DFT results

crystal  symmetry  system  functional  result
Bi3InO6  #148  Cu interstitial (Cu_i)  the study of a defect (r²SCAN, against HSE06's band edges)  mid-gap defect formation energy in the most favourable chemical-potential limit 1.52 eV; interstitial formation energy at mid-gap (elemental reference) 1.52 eV
Ag2CdSnSe2S2  #5  Zn interstitial (Zn_i)  the study of a defect (r²SCAN+rVV10, against HSE06's band edges)  mid-gap defect formation energy in the most favourable chemical-potential limit 1.72 eV; interstitial formation energy at mid-gap (elemental reference) 0.09 eV
wurtzite indium antimonide  -  H interstitial (H_i)  the study of a defect (r²SCAN+rVV10, against HSE06's band edges)  mid-gap defect formation energy in the most favourable chemical-potential limit 1.79 eV
ordered AlAs0.5P0.5  #115  Ni interstitial (Ni_i)  the study of a defect (r²SCAN, against HSE06's band edges)  mid-gap defect formation energy in the most favourable chemical-potential limit 1.55 eV; interstitial formation energy at mid-gap (elemental reference) 1.07 eV
BaCaSi  Pnma  interstitial N  the study of a defect (r²SCAN, against HSE06's band edges)  mid-gap defect formation energy in the most favourable chemical-potential limit 0.98 eV; interstitial formation energy at mid-gap (elemental reference) -1.24 eV
β-zinc diphosphide  #14  B on the P site (BP)  the study of a defect (r²SCAN, against HSE06's band edges)  mid-gap defect formation energy in the most favourable chemical-potential limit 1.61 eV
2H-silicon carbide  #186  Pb on the Si site (PbSi)  the study of a defect (r²SCAN, against HSE06's band edges)  mid-gap defect formation energy in the most favourable chemical-potential limit 4.43 eV
Pb3ZrTi2O9  #25  Ga on the Zr site (GaZr)  the study of a defect (r²SCAN, against HSE06's band edges, with one trapped carrier's self-interaction removed)  mid-gap defect formation energy in the most favourable chemical-potential limit -0.27 eV
BiSbTe3  #160  Co interstitial (Co_i)  the study of a defect (r²SCAN+rVV10, against HSE06's band edges)  mid-gap defect formation energy in the most favourable chemical-potential limit 1.46 eV; interstitial formation energy at mid-gap (elemental reference) 1.12 eV
3R-molybdenum diselenide  -  Hf on the Mo site (HfMo)  the study of a defect (r²SCAN+rVV10, against HSE06's band edges)  mid-gap defect formation energy in the most favourable chemical-potential limit 1.15 eV; formation energy of the defect on its preferred site (Fermi level at midgap, most favourable chemical potentials) 1.15 eV
CdI2-type SiS2  P-3m1  As on S's site  the study of a defect (r²SCAN+rVV10, against HSE06's band edges)  mid-gap defect formation energy in the most favourable chemical-potential limit 1.70 eV
ordered Mg0.75Zn0.25S  #215  S vacancy (VS)  the study of a defect (r²SCAN, against HSE06's band edges)  mid-gap defect formation energy in the most favourable chemical-potential limit 2.33 eV